Relaxed structures from a DFT study of Co(iPr-dad)2 adsorbed on Si-terminated CoSi2(111) precovered with 2.0 N(CH3)2 per nm²

They can include metastable forms and reference structures, such as a clean host or a free molecule. Learned potentials proposed many of the starting structures, and made any amorphous part.

A slab (C22Co49H50N7Si96, net moment 0.7 μB), relaxed in rev-vdW-DF2 with the first 72 atoms held:
224
Lattice="13.1029 0 0 -6.5515 11.3475 0 0 0 32.5" pbc="T T F"
Si 4.368 0 6
Si 10.919 0 6
Si 1.092 1.891 6
Si 7.643 1.891 6
Si -2.184 3.783 6
Si 4.368 3.783 6
Si 1.092 5.674 6
Si 7.643 5.674 6
Si -2.184 7.565 6
Si 4.368 7.565 6
Si -5.46 9.456 6
Si 1.092 9.456 6
Co 2.184 0 6.772
Co 8.735 0 6.772
Co -1.092 1.891 6.772
Co 5.46 1.891 6.772
Co 2.184 3.783 6.772
Co 8.735 3.783 6.772
Co -1.092 5.674 6.772
Co 5.459 5.674 6.772
Co -4.368 7.565 6.772
Co 2.184 7.565 6.772
Co -1.092 9.456 6.772
Co 5.459 9.456 6.772
Si 0 0 7.544
Si 6.551 0 7.544
Si 3.276 1.891 7.544
Si 9.827 1.891 7.544
Si 0 3.783 7.544
Si 6.551 3.783 7.544
Si -3.276 5.674 7.544
Si 3.276 5.674 7.544
Si 0 7.565 7.544
Si 6.551 7.565 7.544
Si -3.276 9.456 7.544
Si 3.276 9.456 7.544
Si 2.184 0 9.088
Si 8.735 0 9.088
Si -1.092 1.891 9.088
Si 5.46 1.891 9.088
Si 2.184 3.783 9.088
Si 8.735 3.783 9.088
Si -1.092 5.674 9.088
Si 5.459 5.674 9.088
Si -4.368 7.565 9.088
Si 2.184 7.565 9.088
Si -1.092 9.456 9.088
Si 5.459 9.456 9.088
Co 0 0 9.861
Co 6.551 0 9.861
Co 3.276 1.891 9.861
Co 9.827 1.891 9.861
Co 0 3.783 9.861
Co 6.551 3.783 9.861
Co -3.276 5.674 9.861
Co 3.276 5.674 9.861
Co 0 7.565 9.861
Co 6.551 7.565 9.861
Co -3.276 9.456 9.861
Co 3.276 9.456 9.861
Si 4.368 0 10.633
Si 10.919 0 10.633
Si 1.092 1.891 10.633
Si 7.643 1.891 10.633
Si -2.184 3.783 10.633
Si 4.368 3.783 10.633
Si 1.092 5.674 10.633
Si 7.643 5.674 10.633
Si -2.184 7.565 10.633
Si 4.368 7.565 10.633
Si -5.46 9.456 10.633
Si 1.092 9.456 10.633
Si -0.001 0.004 12.182
Si 3.258 1.865 12.197
Si 9.827 1.895 12.177
Si 0.009 3.76 12.181
Si 6.553 3.788 12.175
Si -3.25 5.67 12.187
Si 3.288 5.678 12.172
Si 0.004 7.567 12.175
Si 6.569 7.581 12.184
Si -3.272 9.457 12.178
Si 3.264 9.474 12.189
Si -0.031 11.335 12.19
Co 7.636 1.887 12.908
Co 4.364 3.778 12.912
Co 1.103 5.67 12.9
Co 7.658 5.677 12.923
Co -2.166 7.585 12.947
Co 4.374 7.575 12.918
Co 10.922 0.026 12.953
Co 1.073 1.869 12.996
Co -2.164 3.759 12.955
Co -5.443 9.483 12.956
Co 1.067 9.454 12.962
Co -2.208 11.323 13.004
Si 8.721 -0.001 13.692
Si 5.453 1.891 13.682
Si 2.187 3.775 13.691
Si 8.743 3.779 13.689
Si -1.075 5.668 13.678
Si 5.467 5.676 13.684
Si -4.353 7.571 13.691
Si 2.19 7.569 13.697
Si 5.458 9.463 13.686
Si 2.173 0.008 13.822
Si 12.006 1.889 13.813
Si -1.096 9.454 13.81
Si 7.638 1.888 15.195
Si 4.36 3.813 15.21
Si 1.138 5.677 15.17
Si 7.656 5.671 15.225
Si -2.132 7.537 15.249
Si 4.367 7.537 15.223
Si 10.898 0.024 15.256
Si 1.061 1.906 15.307
Si -2.153 3.771 15.265
Si 1.061 9.403 15.277
Si -5.454 9.455 15.258
Si -2.208 11.298 15.322
Co 5.446 1.894 15.97
Co 2.167 3.799 15.996
Co 8.749 3.762 15.985
Co -1.055 5.66 15.966
Co 5.475 5.661 15.988
Co 2.195 7.54 16.009
Co -4.348 7.577 15.985
Co 5.45 9.436 15.973
Co 2.164 11.308 15.987
Co 2.132 0.039 16.237
Co -1.109 9.433 16.229
Co 11.977 1.901 16.262
Si 6.575 0.076 16.619
Si 3.305 1.995 16.613
Si 6.563 3.76 16.622
Si 9.825 5.67 16.594
Si 3.285 9.428 16.645
Si 6.452 11.286 16.623
Si 9.71 1.837 16.682
Si 3.294 5.663 16.716
Si 6.548 7.541 16.653
Si -3.307 9.422 16.723
Si 0.065 3.909 16.779
Si 0.075 7.445 16.755
N -0.568 2.844 18.116
N -0.584 8.477 18.107
N -3.865 10.443 18.13
H -2.411 7.406 18.335
H 4.517 0.153 18.38
H 1.24 1.765 18.368
H 10.731 3.933 18.393
H 7.463 9.315 18.439
H 1.24 9.527 18.413
H 7.233 5.016 18.781
C -1.646 7.901 18.947
C 0.385 2.112 18.961
C -1.655 3.34 18.973
C 0.363 9.188 18.978
C -4.917 9.913 19.007
C -2.921 11.207 18.956
H 5.154 3.681 19.06
H 3.142 0.772 19.342
H -0.121 1.244 19.414
H 10.917 2.484 19.425
H -0.128 10.066 19.432
H 3.998 10.95 19.418
H 0.932 5.744 19.528
H -2.124 8.692 19.545
H 5.379 9.835 19.462
H -5.445 10.741 19.505
H 2.717 4.301 19.627
H -1.224 7.154 19.64
C 4.893 4.53 19.701
H 0.757 2.763 19.773
H -1.244 3.972 19.782
H 9.108 6.101 19.817
H 0.702 8.518 19.788
H -4.469 9.273 19.79
H -2.6 10.608 19.828
C 7.22 5.069 19.89
H 7.695 7.179 19.904
H 7.121 2.89 20.043
C 3.565 4.891 19.973
H 8.764 3.559 20.056
H 3.308 8.685 20.112
C 4.638 10.351 20.087
N 5.817 5.31 20.269
C 8.118 6.236 20.28
C 7.736 3.725 20.413
C 0.949 5.655 20.628
N 3.442 6.003 20.712
H 5.159 11.036 20.776
H 0.958 4.588 20.897
C 3.793 9.336 20.857
H 0.016 6.08 21.025
H 2.011 7.464 21.04
H 2.043 10.605 21.034
C 2.131 6.39 21.252
Co 5.068 6.672 21.335
H 8.248 6.323 21.369
H 7.735 3.695 21.513
N 4.638 8.445 21.679
C 2.717 10.039 21.695
H 2.12 9.32 22.275
H 3.168 10.752 22.401
C 5.363 8.991 22.668
C 2.126 6.214 22.776
H 7.415 5.217 22.925
N 6.113 6.829 22.897
H 5.329 10.057 22.902
H 5.078 4.391 23.011
H 2.243 5.149 23.033
H 1.173 6.572 23.197
H 2.951 6.774 23.235
C 6.164 8.08 23.367
C 6.707 5.698 23.621
C 5.61 4.673 23.93
H 6.756 8.363 24.239
H 6.048 3.767 24.377
H 4.879 5.097 24.636
H 8.302 6.776 24.666
C 7.481 6.077 24.881
H 7.92 5.169 25.318
H 6.824 6.53 25.64

A slab (C22Co49H50N7Si96, net moment 1.1 μB), relaxed in rev-vdW-DF2 with the first 72 atoms held:
224
Lattice="13.1029 0 0 -6.5515 11.3475 0 0 0 32.5" pbc="T T F"
Si 4.368 0 6
Si 10.919 0 6
Si 1.092 1.891 6
Si 7.643 1.891 6
Si -2.184 3.783 6
Si 4.368 3.783 6
Si 1.092 5.674 6
Si 7.643 5.674 6
Si -2.184 7.565 6
Si 4.368 7.565 6
Si -5.46 9.456 6
Si 1.092 9.456 6
Co 2.184 0 6.772
Co 8.735 0 6.772
Co -1.092 1.891 6.772
Co 5.46 1.891 6.772
Co 2.184 3.783 6.772
Co 8.735 3.783 6.772
Co -1.092 5.674 6.772
Co 5.459 5.674 6.772
Co -4.368 7.565 6.772
Co 2.184 7.565 6.772
Co -1.092 9.456 6.772
Co 5.459 9.456 6.772
Si 0 0 7.544
Si 6.551 0 7.544
Si 3.276 1.891 7.544
Si 9.827 1.891 7.544
Si 0 3.783 7.544
Si 6.551 3.783 7.544
Si -3.276 5.674 7.544
Si 3.276 5.674 7.544
Si 0 7.565 7.544
Si 6.551 7.565 7.544
Si -3.276 9.456 7.544
Si 3.276 9.456 7.544
Si 2.184 0 9.088
Si 8.735 0 9.088
Si -1.092 1.891 9.088
Si 5.46 1.891 9.088
Si 2.184 3.783 9.088
Si 8.735 3.783 9.088
Si -1.092 5.674 9.088
Si 5.459 5.674 9.088
Si -4.368 7.565 9.088
Si 2.184 7.565 9.088
Si -1.092 9.456 9.088
Si 5.459 9.456 9.088
Co 0 0 9.861
Co 6.551 0 9.861
Co 3.276 1.891 9.861
Co 9.827 1.891 9.861
Co 0 3.783 9.861
Co 6.551 3.783 9.861
Co -3.276 5.674 9.861
Co 3.276 5.674 9.861
Co 0 7.565 9.861
Co 6.551 7.565 9.861
Co -3.276 9.456 9.861
Co 3.276 9.456 9.861
Si 4.368 0 10.633
Si 10.919 0 10.633
Si 1.092 1.891 10.633
Si 7.643 1.891 10.633
Si -2.184 3.783 10.633
Si 4.368 3.783 10.633
Si 1.092 5.674 10.633
Si 7.643 5.674 10.633
Si -2.184 7.565 10.633
Si 4.368 7.565 10.633
Si -5.46 9.456 10.633
Si 1.092 9.456 10.633
Si 6.549 0.007 12.173
Si 3.252 1.898 12.183
Si 9.811 1.887 12.186
Si -0.011 3.781 12.173
Si 6.561 3.798 12.184
Si -3.268 5.659 12.183
Si 3.285 5.659 12.181
Si -0.025 7.567 12.179
Si 6.562 7.566 12.178
Si -3.268 9.475 12.179
Si 3.294 9.474 12.179
Si 6.556 11.329 12.183
Co 1.053 1.89 12.948
Co 1.085 5.678 12.913
Co 4.374 7.567 12.918
Co 1.098 9.46 12.9
Co 4.378 0.036 12.96
Co 10.934 0.019 12.959
Co 7.615 1.895 12.959
Co 4.381 3.762 12.953
Co 10.924 3.757 12.962
Co 7.661 5.694 12.956
Co -2.215 7.567 12.951
Co -5.443 9.436 12.959
Si 2.18 0.005 13.682
Si 8.732 0.003 13.697
Si 2.175 3.782 13.678
Si 8.733 3.78 13.704
Si -1.099 5.673 13.695
Si 5.462 5.675 13.697
Si 2.188 7.567 13.674
Si -1.089 9.462 13.671
Si 5.467 9.455 13.707
Si 5.46 1.909 13.804
Si 12.002 1.885 13.802
Si -4.363 7.564 13.801
Si 1.102 5.712 15.204
Si 4.357 7.563 15.216
Si 1.113 9.42 15.185
Si 10.923 0.004 15.27
Si 4.425 0.053 15.259
Si 1.052 1.912 15.252
Si 7.6 1.854 15.267
Si -2.166 3.756 15.266
Si 4.373 3.764 15.271
Si 7.647 5.712 15.263
Si -2.2 7.578 15.262
Si -5.438 9.429 15.26
Co 2.199 0.005 15.957
Co 2.157 3.8 15.965
Co 8.717 3.759 15.987
Co -1.1 5.672 15.989
Co 5.435 5.669 15.994
Co 2.199 7.566 15.98
Co 5.462 9.444 16.009
Co -1.08 9.466 15.952
Co 2.166 11.314 15.997
Co 5.465 1.904 16.275
Co 12.003 1.885 16.265
Co 8.722 7.562 16.256
Si 9.753 1.849 16.624
Si 3.201 1.928 16.608
Si 9.825 5.601 16.63
Si 0.019 7.572 16.613
Si 6.574 11.285 16.614
Si 0.051 3.896 16.744
Si 6.566 3.871 16.675
Si 3.258 5.685 16.706
Si 6.459 7.529 16.684
Si 3.273 9.436 16.692
Si -3.204 9.543 16.667
Si 0.055 11.212 16.772
N 6.003 0.939 18.121
N -0.547 2.837 18.11
N -3.792 8.557 18.073
H -1.975 7.489 18.344
H 1.284 1.788 18.39
H 7.86 1.937 18.413
H 10.732 3.901 18.391
H 7.497 9.628 18.364
H -2.405 11.279 18.382
H 1.195 5.127 18.869
C -2.824 7.861 18.929
C -4.817 9.138 18.946
C 4.894 0.479 18.971
C 7.003 1.575 18.994
C 0.424 2.144 18.97
C -1.632 3.335 18.971
H 3.566 4.075 18.989
H -0.064 1.28 19.45
H 4.4 1.349 19.438
H -0.062 6.854 19.383
H -3.316 7.008 19.428
H 1.085 9.024 19.356
H 6.545 2.429 19.517
H 10.966 2.484 19.458
H 5.665 4.447 19.522
C 3.289 4.975 19.549
C 1.985 5.519 19.52
H 6.352 6.806 19.495
H 4.244 11.229 19.463
H 7.834 8.346 19.56
H -4.358 9.886 19.621
H 7.366 0.849 19.745
H -2.447 8.555 19.703
H 0.789 2.829 19.759
H -1.217 3.998 19.754
H 4.865 8.861 19.814
H -1.274 11.166 19.771
H 2.812 10.262 19.855
N 1.775 6.561 20.318
C 0.448 7.183 20.311
C 0.585 8.701 20.282
H -0.406 9.176 20.323
C 3.757 10.642 20.259
C 5.512 5.056 20.435
N 4.143 5.582 20.386
H 7.543 5.812 20.378
C 6.513 6.202 20.401
H 6.529 10.554 20.365
C 4.676 9.496 20.697
H 1.177 9.042 21.146
H 3.537 11.309 21.109
C 6.014 10.05 21.194
H 6.391 6.847 21.286
Co 3.277 6.891 21.441
C -0.375 6.719 21.513
H -1.402 7.112 21.45
H -0.427 5.62 21.558
H 6.665 9.252 21.578
H 4.968 3.356 21.691
H 6.714 3.735 21.676
C 5.705 4.174 21.669
N 4.019 8.621 21.688
H 5.874 10.797 21.991
H 0.077 7.087 22.445
H 5.583 4.776 22.583
C 3.965 9.013 22.969
H 1.543 5.421 23.33
N 2.832 7.026 23.255
H 4.416 9.946 23.314
C 3.299 8.141 23.836
H 3.782 4.602 23.976
C 2.126 6.012 24.056
H 0.498 7.358 24.628
C 3.132 5.07 24.726
H 3.169 8.349 24.899
C 1.156 6.604 25.083
H 2.606 4.276 25.278
H 3.764 5.625 25.437
H 0.528 5.804 25.5
H 1.689 7.075 25.922

A slab (C22Co49H50N7Si96, net moment 0.5 μB), relaxed in rev-vdW-DF2 with the first 72 atoms held:
224
Lattice="13.1029 0 0 -6.5515 11.3475 0 0 0 32.5" pbc="T T F"
Si 4.368 0 6
Si 10.919 0 6
Si 1.092 1.891 6
Si 7.643 1.891 6
Si -2.184 3.783 6
Si 4.368 3.783 6
Si 1.092 5.674 6
Si 7.643 5.674 6
Si -2.184 7.565 6
Si 4.368 7.565 6
Si -5.46 9.456 6
Si 1.092 9.456 6
Co 2.184 0 6.772
Co 8.735 0 6.772
Co -1.092 1.891 6.772
Co 5.46 1.891 6.772
Co 2.184 3.783 6.772
Co 8.735 3.783 6.772
Co -1.092 5.674 6.772
Co 5.459 5.674 6.772
Co -4.368 7.565 6.772
Co 2.184 7.565 6.772
Co -1.092 9.456 6.772
Co 5.459 9.456 6.772
Si 0 0 7.544
Si 6.551 0 7.544
Si 3.276 1.891 7.544
Si 9.827 1.891 7.544
Si 0 3.783 7.544
Si 6.551 3.783 7.544
Si -3.276 5.674 7.544
Si 3.276 5.674 7.544
Si 0 7.565 7.544
Si 6.551 7.565 7.544
Si -3.276 9.456 7.544
Si 3.276 9.456 7.544
Si 2.184 0 9.088
Si 8.735 0 9.088
Si -1.092 1.891 9.088
Si 5.46 1.891 9.088
Si 2.184 3.783 9.088
Si 8.735 3.783 9.088
Si -1.092 5.674 9.088
Si 5.459 5.674 9.088
Si -4.368 7.565 9.088
Si 2.184 7.565 9.088
Si -1.092 9.456 9.088
Si 5.459 9.456 9.088
Co 0 0 9.861
Co 6.551 0 9.861
Co 3.276 1.891 9.861
Co 9.827 1.891 9.861
Co 0 3.783 9.861
Co 6.551 3.783 9.861
Co -3.276 5.674 9.861
Co 3.276 5.674 9.861
Co 0 7.565 9.861
Co 6.551 7.565 9.861
Co -3.276 9.456 9.861
Co 3.276 9.456 9.861
Si 4.368 0 10.633
Si 10.919 0 10.633
Si 1.092 1.891 10.633
Si 7.643 1.891 10.633
Si -2.184 3.783 10.633
Si 4.368 3.783 10.633
Si 1.092 5.674 10.633
Si 7.643 5.674 10.633
Si -2.184 7.565 10.633
Si 4.368 7.565 10.633
Si -5.46 9.456 10.633
Si 1.092 9.456 10.633
Si 3.274 1.895 12.174
Si 9.832 1.89 12.178
Si 0.02 3.805 12.18
Si 6.577 3.789 12.186
Si -3.274 5.682 12.174
Si 3.276 5.674 12.174
Si 0.002 7.582 12.194
Si 6.536 7.563 12.182
Si -3.282 9.453 12.178
Si 3.27 9.455 12.179
Si 0.022 11.334 12.187
Si 6.541 11.331 12.189
Co 4.372 0.001 12.911
Co 1.087 1.893 12.919
Co 7.663 1.876 12.947
Co -2.172 3.789 12.908
Co 4.376 3.786 12.912
Co 4.341 7.562 12.948
Co 1.112 5.7 12.959
Co 7.659 5.7 12.958
Co -2.206 7.571 12.958
Co 7.648 9.431 12.956
Co 1.117 9.457 13.005
Co 4.343 11.346 12.958
Si -1.086 1.889 13.691
Si 5.471 1.889 13.676
Si 2.191 3.784 13.701
Si 8.748 3.79 13.688
Si -1.085 5.684 13.683
Si 5.463 5.671 13.688
Si -1.094 9.458 13.691
Si 5.448 9.451 13.692
Si -4.372 11.346 13.677
Si 8.735 0.006 13.805
Si -4.369 7.568 13.8
Si 2.184 7.568 13.809
Si 4.354 0.024 15.198
Si 1.095 1.895 15.221
Si -2.15 3.762 15.185
Si 4.384 3.758 15.196
Si 4.36 7.521 15.241
Si 10.898 0.007 15.264
Si 7.67 1.887 15.258
Si 1.14 5.667 15.273
Si 7.671 5.695 15.268
Si -2.217 7.551 15.261
Si 7.657 9.425 15.267
Si 1.153 9.455 15.32
Co 2.175 -0.001 15.973
Co 5.46 1.897 15.975
Co 12.014 1.878 15.997
Co 2.204 3.772 16.012
Co 8.754 3.812 15.983
Co -1.081 5.662 15.972
Co 5.464 5.661 15.982
Co -1.082 9.467 15.976
Co 5.445 9.458 15.978
Co 8.73 0.044 16.238
Co 2.219 7.564 16.236
Co -4.359 7.567 16.266
Si 0.011 0.003 16.642
Si 6.465 0.037 16.63
Si 0.001 3.762 16.641
Si 6.553 3.776 16.621
Si -0.051 7.562 16.566
Si 6.489 7.586 16.626
Si -3.241 9.537 16.631
Si 3.274 1.882 16.66
Si 9.856 2.009 16.668
Si -3.185 5.565 16.749
Si 3.338 9.459 16.729
Si 3.348 5.552 16.766
N -3.796 6.602 18.115
N 2.776 6.623 18.128
N 2.721 10.47 18.116
H 11.123 0.124 18.425
H 7.508 5.498 18.372
H 0.929 5.616 18.366
H 4.644 7.605 18.407
H -1.973 7.662 18.392
H 0.908 9.387 18.377
H 4.408 0.166 18.915
H 5.041 2.3 18.857
C 1.588 10.035 18.944
C 8.23 6.072 18.965
C 1.661 6.164 18.97
C -2.827 7.295 18.975
C 3.783 7.257 18.992
C 3.675 11.171 18.982
H 6.695 9.564 19.32
H -4.271 10.12 19.329
H 1.029 10.919 19.295
H 9.749 0.725 19.403
H 1.158 7.031 19.433
H -2.091 3.939 19.472
H -0.395 4.465 19.513
H 7.701 6.904 19.458
H 3.34 8.115 19.52
H -3.311 8.154 19.469
C 3.606 0.5 19.582
H 3.766 4.24 19.557
H 5.519 4.494 19.75
H 8.653 5.407 19.742
H 4.143 6.539 19.749
H 2.026 5.498 19.774
H -2.453 6.608 19.754
H 1.948 9.486 19.834
H 3.979 10.512 19.817
C -4.121 11.098 19.787
C 4.885 2.449 19.945
H -0.648 2.034 19.986
H 7.04 2.353 20.07
C 4.65 3.937 20.136
C -1.219 4.085 20.13
N 3.689 1.637 20.281
C 6.753 9.531 20.42
N 1.536 0.322 20.581
H 6.228 0.852 20.584
C 6.171 1.95 20.618
H 7.581 8.866 20.715
H 12.579 0.165 20.758
C -0.836 2.762 20.793
H 5.82 9.077 20.79
H -1.474 4.848 20.883
C -6.192 10.917 21.042
H 10.205 2.137 21.076
Co 2.073 2.036 21.197
H 4.487 4.212 21.187
N 0.427 2.87 21.551
H 6.259 2.266 21.668
C 11.116 2.263 21.679
H 11.353 1.305 22.162
H 10.89 2.994 22.471
H 4.623 2.451 22.643
N 2.657 3.057 22.636
C 0.469 3.739 22.572
C -6.151 10.823 22.572
H -0.396 4.334 22.872
H -5.29 10.212 22.887
H 0.502 0.472 23.022
H 6.032 10.351 22.952
C 1.705 3.814 23.211
C 3.894 2.788 23.387
H 4.541 4.877 23.419
H 3.298 0.744 23.822
C 4.468 4.016 24.1
H 1.883 4.397 24.115
C 3.666 1.627 24.362
H 5.477 3.783 24.468
H 4.605 1.363 24.872
H 3.864 4.312 24.97
H 2.921 1.904 25.125

A slab (C22Co49H50N7Si96, net moment 1.2 μB), relaxed in rev-vdW-DF2 with the first 72 atoms held:
224
Lattice="13.1029 0 0 -6.5515 11.3475 0 0 0 32.5" pbc="T T F"
Si 4.368 0 6
Si 10.919 0 6
Si 1.092 1.891 6
Si 7.643 1.891 6
Si -2.184 3.783 6
Si 4.368 3.783 6
Si 1.092 5.674 6
Si 7.643 5.674 6
Si -2.184 7.565 6
Si 4.368 7.565 6
Si -5.46 9.456 6
Si 1.092 9.456 6
Co 2.184 0 6.772
Co 8.735 0 6.772
Co -1.092 1.891 6.772
Co 5.46 1.891 6.772
Co 2.184 3.783 6.772
Co 8.735 3.783 6.772
Co -1.092 5.674 6.772
Co 5.459 5.674 6.772
Co -4.368 7.565 6.772
Co 2.184 7.565 6.772
Co -1.092 9.456 6.772
Co 5.459 9.456 6.772
Si 0 0 7.544
Si 6.551 0 7.544
Si 3.276 1.891 7.544
Si 9.827 1.891 7.544
Si 0 3.783 7.544
Si 6.551 3.783 7.544
Si -3.276 5.674 7.544
Si 3.276 5.674 7.544
Si 0 7.565 7.544
Si 6.551 7.565 7.544
Si -3.276 9.456 7.544
Si 3.276 9.456 7.544
Si 2.184 0 9.088
Si 8.735 0 9.088
Si -1.092 1.891 9.088
Si 5.46 1.891 9.088
Si 2.184 3.783 9.088
Si 8.735 3.783 9.088
Si -1.092 5.674 9.088
Si 5.459 5.674 9.088
Si -4.368 7.565 9.088
Si 2.184 7.565 9.088
Si -1.092 9.456 9.088
Si 5.459 9.456 9.088
Co 0 0 9.861
Co 6.551 0 9.861
Co 3.276 1.891 9.861
Co 9.827 1.891 9.861
Co 0 3.783 9.861
Co 6.551 3.783 9.861
Co -3.276 5.674 9.861
Co 3.276 5.674 9.861
Co 0 7.565 9.861
Co 6.551 7.565 9.861
Co -3.276 9.456 9.861
Co 3.276 9.456 9.861
Si 4.368 0 10.633
Si 10.919 0 10.633
Si 1.092 1.891 10.633
Si 7.643 1.891 10.633
Si -2.184 3.783 10.633
Si 4.368 3.783 10.633
Si 1.092 5.674 10.633
Si 7.643 5.674 10.633
Si -2.184 7.565 10.633
Si 4.368 7.565 10.633
Si -5.46 9.456 10.633
Si 1.092 9.456 10.633
Si 6.559 0.016 12.181
Si 3.283 1.867 12.179
Si 9.844 1.876 12.184
Si -0.015 3.783 12.184
Si 6.556 3.781 12.171
Si -3.261 5.69 12.182
Si 3.286 5.699 12.179
Si 0.004 7.576 12.178
Si 6.558 7.55 12.181
Si -3.292 9.457 12.182
Si 3.26 9.46 12.184
Si 6.553 11.337 12.179
Co 1.093 1.883 12.919
Co 4.366 3.781 12.893
Co 1.097 5.682 12.919
Co -2.167 7.593 12.948
Co 7.666 1.916 12.957
Co 10.896 3.783 12.958
Co 7.665 5.648 12.955
Co 4.377 7.596 12.96
Co 1.069 9.465 12.961
Co 7.619 9.45 12.959
Co -2.173 11.32 12.958
Co 4.384 11.323 12.954
Si 8.738 0.004 13.694
Si -1.089 1.888 13.701
Si 5.462 1.894 13.675
Si 2.182 3.781 13.671
Si -1.089 5.678 13.691
Si 5.46 5.671 13.67
Si -4.365 7.564 13.687
Si 2.184 7.574 13.707
Si -4.367 11.339 13.707
Si 8.75 3.782 13.8
Si -1.092 9.461 13.802
Si 5.46 9.454 13.803
Si 1.102 1.887 15.218
Si 4.328 3.778 15.176
Si 1.106 5.67 15.217
Si 7.652 1.971 15.258
Si 10.877 3.78 15.278
Si 7.649 5.59 15.255
Si -2.151 7.582 15.252
Si 4.385 7.577 15.27
Si 7.614 9.429 15.263
Si 1.065 9.484 15.264
Si -2.165 11.334 15.268
Si 4.407 11.329 15.263
Co 8.728 0.041 15.977
Co -1.076 1.908 16.003
Co 5.452 1.9 15.96
Co 2.171 3.777 15.974
Co -1.077 5.654 15.984
Co 5.448 5.656 15.95
Co 8.724 7.518 15.966
Co 2.189 7.588 16.006
Co -4.363 11.319 16.004
Co 8.732 3.783 16.274
Co -1.087 9.441 16.252
Co 5.468 9.47 16.262
Si 3.265 1.905 16.623
Si 3.266 5.654 16.623
Si -3.334 9.396 16.62
Si 3.22 9.512 16.626
Si 0.03 0.094 16.694
Si 6.589 0.101 16.692
Si 9.901 1.842 16.68
Si 0.017 3.78 16.692
Si 6.39 3.782 16.749
Si -3.201 5.724 16.674
Si 0.024 7.474 16.661
Si 6.584 7.457 16.675
N 7.604 3.799 18.107
N 6.041 8.448 18.097
N -0.525 10.42 18.087
H 4.195 0.124 18.355
H 7.618 1.692 18.392
H 7.59 5.908 18.368
H 4.195 7.42 18.36
H 1.322 9.401 18.374
H -5.214 9.467 18.376
C -1.613 10.918 18.941
C 7.708 2.62 18.974
C 7.684 4.991 18.963
C 4.953 7.945 18.951
C 7.052 9.073 18.963
C 0.46 9.756 18.95
H 1.943 4.673 19.147
H -0.256 6.016 19.183
H 3.671 3.326 19.254
H 1.949 1.36 19.408
H -0.009 8.892 19.448
H -2.111 10.068 19.439
H 8.689 2.623 19.472
H 8.658 5.011 19.475
H 4.476 8.79 19.475
H 6.597 9.902 19.526
H 10.716 0.002 19.604
H 5.349 0.246 19.716
H 6.914 2.639 19.745
H 6.879 4.97 19.721
H 5.358 7.244 19.705
H 7.447 8.329 19.681
H 0.819 10.46 19.725
C 1.173 4.508 19.903
C -0.022 5.255 19.935
H 12.29 0.753 19.95
H -2.46 5.995 20.052
C 11.365 0.38 20.412
C 3.736 3.327 20.354
C 2.162 1.341 20.491
H 10.469 2.311 20.461
H 4.602 2.706 20.633
H 3.015 0.669 20.668
H 3.928 4.357 20.693
H 8.655 0.733 20.93
N 1.285 3.599 20.874
N -0.858 4.976 20.937
H 1.283 0.934 21.012
C 2.478 2.751 21.005
C -2.055 5.821 21.071
H -0.9 7.673 21.061
H 5.062 10.894 21.09
C 10.661 1.498 21.183
H 9.673 4.18 21.484
C -1.673 7.181 21.668
H -2.552 7.842 21.714
C 9.324 1.023 21.754
Co -0.28 3.439 21.901
C 9.989 5.134 21.925
H 9.104 5.781 22.026
H 2.658 2.669 22.093
N 11.556 2.089 22.189
H 8.833 1.814 22.341
H 9.446 0.138 22.397
H -1.278 7.052 22.687
H -2.714 4.922 22.929
H 1.333 5.633 23.127
C 11.616 1.595 23.437
H 2.521 4.361 23.492
H 11.045 0.721 23.755
N -0.042 3.38 23.779
C 1.78 5.038 23.938
C -0.646 2.304 24.305
H 2.303 5.718 24.627
H -0.773 5.859 24.63
C 0.699 4.265 24.685
H -0.494 2.02 25.351
C -0.279 5.221 25.379
H 1.182 3.639 25.463
H -1.056 4.665 25.921
H 0.252 5.869 26.093
